Q: What does r²SCAN ΔSCF give for a random atom in a-InGaZnO₄ obtained at a quenching rate of 3 K ps⁻¹ (pristine structure) (remark: not checked against measurements; a learned potential made the glass)?
A: The Zn 2p BE shift vs. the defect-free film's Zn mean (average of the 4 sites with 5 O as bonded neighbors) is -0.14 eV.